Calculated properties

formula; symmetry; method; mean atomic volume [Å³ per atom]
double perovskite BiLuSr2O6; -; GGA-PBEsol; 14.4
VWO4; I4_1md; r²SCAN+D3(BJ); 10.3